Calculated properties

Compound & Case & Theory & Remark & Result \\
\hline
elementary step SiH$_4$* → SiH$_3$* + H* on N(CH$_3$)$_2$-covered Mo(110) with 4.5 preadsorbed N(CH$_3$)$_2$ per nm² & simulation cell of 1.12 nm² in the surface plane & harmonic transition-state theory on r2SCAN+rVV10//rev-vdW-DF2 & the same calculation in rev-vdW-DF2 missed its lab check on clean surfaces' barriers; the layer rearranges into a higher form than its reference, and a lower one may exist; an adsorbed state may be short-lived; it may split as it lands & base-10 logarithm of the forward reaction rate constant in s⁻¹ at 200 °C 12.0; base-10 logarithm of the forward reaction rate constant in s⁻¹ at 300 °C 12.3; base-10 logarithm of the forward reaction rate constant in s⁻¹ at 400 °C 12.5 \\
reaction RuCp2* → Ru(Cp)* + (Cp)* on Ru(0001) precovered with 7.5 H per nm² & simulation cell of 1.59 nm² in the surface plane & harmonic transition-state theory on r2SCAN+rVV10//rev-vdW-DF2 & the same calculation in rev-vdW-DF2 missed its lab check on clean surfaces' barriers; DFT didn't follow the whole path; may be too fast, as any rise to the separated fragments isn't counted & base-10 logarithm of the forward reaction rate constant in s⁻¹ at 200 °C -2.2; base-10 logarithm of the forward reaction rate constant in s⁻¹ at 300 °C 0.4; base-10 logarithm of the forward reaction rate constant in s⁻¹ at 400 °C 2.2; log10 of the reactive sticking coefficient at 300 °C, neglecting site blocking by the layer -3.9 \\
bond scission of adsorbed CHCHO that gives C$_2$H$_2$* and O* on nickel (111) & - & harmonic transition-state theory on r2SCAN+rVV10//rev-vdW-DF2 & the same calculation in rev-vdW-DF2 missed its lab check on barriers & base-10 logarithm of the forward reaction rate constant in s⁻¹ at 200 °C 2.8; base-10 logarithm of the forward reaction rate constant in s⁻¹ at 300 °C 4.5; base-10 logarithm of the forward reaction rate constant in s⁻¹ at 400 °C 5.7; log10 of the reverse reaction rate per site in s⁻¹ at unit coverages and 300 °C -1.5 \\
surface reaction cyclo[C(CH$_2$CH$_3$)(O)CHCCHCH](a) → CH$_3$CH$_2$C(O)CHCCHCH(a) on the Ir(211) facet & - & harmonic transition-state theory on optB88-vdW//rev-vdW-DF2 & the same calculation in rev-vdW-DF2 missed its lab check on barriers & base-10 logarithm of the forward reaction rate constant in s⁻¹ at 200 °C 5.3; base-10 logarithm of the forward reaction rate constant in s⁻¹ at 300 °C 6.8; base-10 logarithm of the forward reaction rate constant in s⁻¹ at 400 °C 7.8; 300 °C reverse rate constant, log10(k/s⁻¹) -2.4 \\
decomposition of chemisorbed or physisorbed CH$_2$CHCCH to surface-bound CH$_2$CHCC and H on Al/Rh-terminated RhAl(110) & - & harmonic transition-state theory on rev-vdW-DF2 & this method missed its lab check on barriers & base-10 logarithm of the forward reaction rate constant in s⁻¹ at 200 °C 2.8; base-10 logarithm of the forward reaction rate constant in s⁻¹ at 300 °C 4.9; base-10 logarithm of the forward reaction rate constant in s⁻¹ at 400 °C 6.4; log10 of the reverse reaction rate per site in s⁻¹ at unit coverages and 300 °C 6.1; log10 γ at 300 °C, γ = reaction probability per gas-surface collision 0.0 \\
the reaction CH3N* → CH2N* + H* on Si-terminated MnP-type RhSi(011) (axes b < a < c) & - & harmonic transition-state theory on rev-vdW-DF2 & this method missed its lab check on barriers & base-10 logarithm of the forward reaction rate constant in s⁻¹ at 200 °C 9.4; base-10 logarithm of the forward reaction rate constant in s⁻¹ at 300 °C 9.9; base-10 logarithm of the forward reaction rate constant in s⁻¹ at 400 °C 10.3; log10 of the reverse reaction rate per site in s⁻¹ at unit coverages and 300 °C 7.3 \\
the reaction Al(CH3)F* → AlF* + CH3* on Al-terminated RuAl(100) & - & harmonic transition-state theory on optB88-vdW//rev-vdW-DF2 & the same calculation in rev-vdW-DF2 missed its lab check on barriers & base-10 logarithm of the forward reaction rate constant in s⁻¹ at 200 °C 7.0; base-10 logarithm of the forward reaction rate constant in s⁻¹ at 300 °C 8.0; base-10 logarithm of the forward reaction rate constant in s⁻¹ at 400 °C 8.7; log10 of the reverse reaction rate per site in s⁻¹ at unit coverages and 300 °C 10.6 \\
reaction SiBr* → Br* + Si* on Mo/Si-terminated tetragonal MoSi2(110) & - & harmonic transition-state theory on optB88-vdW//rev-vdW-DF2 & the same calculation in rev-vdW-DF2 missed its lab check on barriers & base-10 logarithm of the forward reaction rate constant in s⁻¹ at 200 °C 12.2; base-10 logarithm of the forward reaction rate constant in s⁻¹ at 300 °C 12.3; base-10 logarithm of the forward reaction rate constant in s⁻¹ at 400 °C 12.3; log10 of the reverse reaction rate per site in s⁻¹ at unit coverages and 300 °C 8.3 \\
bond scission of adsorbed AlH$_3$Cl that gives AlH$_2$Cl* and H* on copper (111) & - & harmonic transition-state theory on optB88-vdW//rev-vdW-DF2 & the same calculation in rev-vdW-DF2 missed its lab check on barriers & base-10 logarithm of the forward reaction rate constant in s⁻¹ at 200 °C 11.9; base-10 logarithm of the forward reaction rate constant in s⁻¹ at 300 °C 12.1; base-10 logarithm of the forward reaction rate constant in s⁻¹ at 400 °C 12.2; log10 of the reverse reaction rate per site in s⁻¹ at unit coverages and 300 °C 11.7 \\
WO$_2$F(a) → WOF(a) + O(a) on the Si-terminated (112) face of the tetragonal polymorph of WSi$_2$ & - & harmonic transition-state theory on RPBE//rev-vdW-DF2 & the saddle has no imaginary mode on a rigid slab; the surface itself rearranges; the barrier may be too low, as DFT didn't follow the whole path & base-10 logarithm of the forward reaction rate constant in s⁻¹ at 200 °C -0.4; base-10 logarithm of the forward reaction rate constant in s⁻¹ at 300 °C 1.9; base-10 logarithm of the forward reaction rate constant in s⁻¹ at 400 °C 3.5 \\
the reaction Al(CH3)3* + IrF6* → Al(CH3)3F* + IrF5* on Al/Ir-terminated IrAl(110) & - & harmonic transition-state theory on optB88-vdW//rev-vdW-DF2 & the same calculation in rev-vdW-DF2 missed its lab check on barriers; a bond is so stretched that an adsorbate may be little more than its pieces; the surface itself rearranges; the barrier may be far too high, as the path may not begin at the reactant's lowest pose; only an estimate, as no saddle converged & log10(k$_f$/s⁻¹) at 200 °C, per site at unit coverages 1.3; log10(k$_f$/s⁻¹) at 300 °C, per site at unit coverages 3.1; log10(k$_f$/s⁻¹) at 400 °C, per site at unit coverages 4.3 \\
the reaction cyclo[CH(SiH3)CHCHCHCH]* → (Cp)* + SiH3* on Si-terminated PtSi(011) (axes b < a < c) & - & harmonic transition-state theory on r2SCAN+rVV10//rev-vdW-DF2 & the same calculation in rev-vdW-DF2 missed its lab check on barriers & base-10 logarithm of the forward reaction rate constant in s⁻¹ at 200 °C -4.1; base-10 logarithm of the forward reaction rate constant in s⁻¹ at 300 °C -1.0; base-10 logarithm of the forward reaction rate constant in s⁻¹ at 400 °C 1.2; log10 of the reverse reaction rate per site in s⁻¹ at unit coverages and 300 °C -3.4; log10 γ at 300 °C, γ = reaction probability per gas-surface collision 0.0 \\
fragmentation of Si(CH$_3$)$_2$(OC(CH$_3$)(CHC(CH$_3$)(O))) adsorbed on Co(0001) into the surface species Si(CH$_3$)$_2$ and 2,4-pentanedionate & acac: acetylacetonate & harmonic transition-state theory on rev-vdW-DF2 & this method missed its lab check on barriers & base-10 logarithm of the forward reaction rate constant in s⁻¹ at 200 °C 6.6; base-10 logarithm of the forward reaction rate constant in s⁻¹ at 300 °C 7.8; base-10 logarithm of the forward reaction rate constant in s⁻¹ at 400 °C 8.7; log10 of the reverse reaction rate per site in s⁻¹ at unit coverages and 300 °C 8.0 \\
SiCl$_2$N(CH$_3$)$_2$* dissociation to N(CH$_3$)$_2$* + SiCl$_2$* on NiSi$_2$(111)-Si & - & harmonic transition-state theory on optB88-vdW//rev-vdW-DF2 & the same calculation in rev-vdW-DF2 missed its lab check on barriers & base-10 logarithm of the forward reaction rate constant in s⁻¹ at 200 °C 6.0; base-10 logarithm of the forward reaction rate constant in s⁻¹ at 300 °C 7.0; base-10 logarithm of the forward reaction rate constant in s⁻¹ at 400 °C 7.6; log10 of the reverse reaction rate per site in s⁻¹ at unit coverages and 300 °C 7.9 \\
Ti(HBr)(NH)Br$_2$* → Ti(NH)Br$_2$* + HBr* on N/Ti-terminated TiN(100) & - & harmonic transition-state theory on r2SCAN+rVV10//rev-vdW-DF2 & the same calculation in rev-vdW-DF2 missed its lab check on barriers; freeing the products takes more than this barrier; a reactant or product has no intact minimum & base-10 logarithm of the forward reaction rate constant in s⁻¹ at 200 °C 11.4; base-10 logarithm of the forward reaction rate constant in s⁻¹ at 300 °C 11.6; base-10 logarithm of the forward reaction rate constant in s⁻¹ at 400 °C 11.8 \\
decomposition of chemisorbed or physisorbed SiH$_2$Cl$_2$ to surface-bound SiHCl$_2$ and H on Si/Ti-terminated Ti$_5$Si$_3$(0001) & - & harmonic transition-state theory on r2SCAN+rVV10//rev-vdW-DF2 & the same calculation in rev-vdW-DF2 missed its lab check on barriers; run without spin, with rev-vdW-DF2's change with spin added; the program warned about an electronic state; the saddle has no imaginary mode on a rigid slab; it probably has a faster way to split & base-10 logarithm of the forward reaction rate constant in s⁻¹ at 200 °C 8.5; base-10 logarithm of the forward reaction rate constant in s⁻¹ at 300 °C 9.3; base-10 logarithm of the forward reaction rate constant in s⁻¹ at 400 °C 9.8; log10 of the reverse reaction rate per site in s⁻¹ at unit coverages and 300 °C -1.9 \\
the reaction CCCCC* → CCCC* + C* on Si-terminated IrSi(011) (axes b < a < c) & - & harmonic transition-state theory on optB88-vdW//rev-vdW-DF2 & the same calculation in rev-vdW-DF2 missed its lab check on barriers & base-10 logarithm of the forward reaction rate constant in s⁻¹ at 200 °C 0.6; base-10 logarithm of the forward reaction rate constant in s⁻¹ at 300 °C 2.9; base-10 logarithm of the forward reaction rate constant in s⁻¹ at 400 °C 4.5; log10 of the reverse reaction rate per site in s⁻¹ at unit coverages and 300 °C 10.2 \\
TaF_ads → Ta_ads + F_ads on TaSi$_2$(10-12), Si-terminated & - & harmonic transition-state theory on RPBE//rev-vdW-DF2 & - & base-10 logarithm of the forward reaction rate constant in s⁻¹ at 200 °C -1.9; base-10 logarithm of the forward reaction rate constant in s⁻¹ at 300 °C 0.7; base-10 logarithm of the forward reaction rate constant in s⁻¹ at 400 °C 2.4; log10 of the reverse reaction rate per site in s⁻¹ at unit coverages and 300 °C 13.0 \\
CH$_2$NH* → CH$_2$N* + H* on the Mo/N-terminated β-Mo$_2$N(001) surface & - & harmonic transition-state theory on RPBE//rev-vdW-DF2 & - & base-10 logarithm of the forward reaction rate constant in s⁻¹ at 200 °C 1.4; base-10 logarithm of the forward reaction rate constant in s⁻¹ at 300 °C 3.6; base-10 logarithm of the forward reaction rate constant in s⁻¹ at 400 °C 5.1; log10 of the reverse reaction rate per site in s⁻¹ at unit coverages and 300 °C 1.8; log10 γ at 300 °C, γ = reaction probability per gas-surface collision -1.4 \\
splitting of adsorbed RhF into rhodium and fluorine adatoms on the (111) face of rhodium already covered with 23.8 boron atoms per square nanometer & simulation cell of 1.01 nm² in the surface plane & harmonic transition-state theory on optB88-vdW//rev-vdW-DF2 & the same calculation in rev-vdW-DF2 missed its lab check on clean surfaces' barriers; the surface itself rearranges; a bond is so stretched that an adsorbate may be little more than its pieces; the layer rearranges into a lower form than its reference; the layer has a lower arrangement that the search missed; the saddle has no imaginary mode on a rigid slab; counts from the reactant's rearranged layer & base-10 logarithm of the forward reaction rate constant in s⁻¹ at 200 °C 10.7; base-10 logarithm of the forward reaction rate constant in s⁻¹ at 300 °C 11.0; base-10 logarithm of the forward reaction rate constant in s⁻¹ at 400 °C 11.3 \\
elementary step SiClN(C(CH$_3$)(NCH$_3$))(CH$_3$)* → SiCl* + Me-amd* on CsCl-structured RuSi(110) with mixed Ru/Si termination & Me-amd: N,N'-dimethylacetamidinate & harmonic transition-state theory on optB88-vdW//rev-vdW-DF2 & the same calculation in rev-vdW-DF2 missed its lab check on barriers & base-10 logarithm of the forward reaction rate constant in s⁻¹ at 200 °C 7.0; base-10 logarithm of the forward reaction rate constant in s⁻¹ at 300 °C 8.0; base-10 logarithm of the forward reaction rate constant in s⁻¹ at 400 °C 8.7; log10 of the reverse reaction rate per site in s⁻¹ at unit coverages and 300 °C 11.6 \\
the reaction Al(C2H5)(acac)* → Al(C2H5)* + acac* on Al/Ni-terminated NiAl(110) & acac: acetylacetonate & harmonic transition-state theory on RPBE//rev-vdW-DF2 & - & base-10 logarithm of the forward reaction rate constant in s⁻¹ at 200 °C -0.3; base-10 logarithm of the forward reaction rate constant in s⁻¹ at 300 °C 2.0; base-10 logarithm of the forward reaction rate constant in s⁻¹ at 400 °C 3.7; log10 of the reverse reaction rate per site in s⁻¹ at unit coverages and 300 °C 8.3 \\
scission of SiOH* into OH* and Si* on an Si-terminated Mo$_3$Si(110) surface & - & harmonic transition-state theory on optB88-vdW//rev-vdW-DF2 & the same calculation in rev-vdW-DF2 missed its lab check on barriers & base-10 logarithm of the forward reaction rate constant in s⁻¹ at 200 °C 7.4; base-10 logarithm of the forward reaction rate constant in s⁻¹ at 300 °C 8.3; base-10 logarithm of the forward reaction rate constant in s⁻¹ at 400 °C 8.9; log10 of the reverse reaction rate per site in s⁻¹ at unit coverages and 300 °C 8.2 \\
surface reaction CHC(ads) → C2(ads) + H(ads) on C49-TiSi$_2$(021) with Si termination (lattice parameters a < c < b) & - & harmonic transition-state theory on optB88-vdW//rev-vdW-DF2 & the same calculation in rev-vdW-DF2 missed its lab check on barriers & base-10 logarithm of the forward reaction rate constant in s⁻¹ at 200 °C 0.7; base-10 logarithm of the forward reaction rate constant in s⁻¹ at 300 °C 2.9; base-10 logarithm of the forward reaction rate constant in s⁻¹ at 400 °C 4.5; log10 of the reverse reaction rate per site in s⁻¹ at unit coverages and 300 °C 5.8 \\
*Ta(NH)I$_4$ → *Ta(HI)NI$_3$ on ε-TaN(10-11) (N-terminated) & - & harmonic transition-state theory on optB88-vdW//rev-vdW-DF2 & the same calculation in rev-vdW-DF2 missed its lab check on barriers; probably too high; only an estimate, as no saddle converged & base-10 logarithm of the forward reaction rate constant in s⁻¹ at 200 °C -8.4; base-10 logarithm of the forward reaction rate constant in s⁻¹ at 300 °C -4.5; base-10 logarithm of the forward reaction rate constant in s⁻¹ at 400 °C -1.6 \\
Al(CH$_2$CHCH$_2$)(C$_2$H$_5$)$_2$* → Al(C$_2$H$_5$)$_2$* + CH$_2$CHCH$_2$* on Al/Co-terminated CoAl(110) & - & harmonic transition-state theory on r2SCAN+rVV10//rev-vdW-DF2 & the same calculation in rev-vdW-DF2 missed its lab check on barriers; a bond is so stretched that an adsorbate may be little more than its pieces; the saddle has no imaginary mode on a rigid slab; the slab's lower magnetic state isn't used & base-10 logarithm of the forward reaction rate constant in s⁻¹ at 200 °C 11.7; base-10 logarithm of the forward reaction rate constant in s⁻¹ at 300 °C 11.9; base-10 logarithm of the forward reaction rate constant in s⁻¹ at 400 °C 12.0 \\
reaction Ni(Cp)* + H* → Ni* + CpH* on Ni-terminated δ-Ni2Si(100) (axes b < a < c) & - & harmonic transition-state theory on optB88-vdW//rev-vdW-DF2 & the same calculation in rev-vdW-DF2 missed its lab check on barriers; the saddle is only one stage's, and another may be higher; DFT didn't follow the whole path & log10(k$_f$/s⁻¹) at 200 °C, per site at unit coverages 5.4; log10(k$_f$/s⁻¹) at 300 °C, per site at unit coverages 6.7; log10(k$_f$/s⁻¹) at 400 °C, per site at unit coverages 7.5; log10 of the reverse reaction rate per site in s⁻¹ at unit coverages and 300 °C 7.5 \\